## Ti2Fe3Sb2 (space group R3m)
r2SCAN results
root-mean-square displacement of Ti along one axis at 0 K: 0.042 Å
root-mean-square displacement of Fe along one axis at 0 K: 0.039 Å
root-mean-square displacement of Sb along one axis at 0 K: 0.032 Å

## Ca2MgAsP (space group Cmc21)
r2SCAN results
root-mean-square displacement of Ca along one axis at 0 K: 0.054 Å
root-mean-square displacement of Mg along one axis at 0 K: 0.057 Å
root-mean-square displacement of As along one axis at 0 K: 0.043 Å
root-mean-square displacement of P along one axis at 0 K: 0.053 Å